{"compound": "Sc4RhCo2Cd", "space_group": "R-3m", "method": "r²SCAN", "DOS within ~0.2 eV of E_F [states/eV per atom]": 0.663, "spin polarization near E_F [%]": -7.25, "largest on-site spin moment [μB]": 1.528}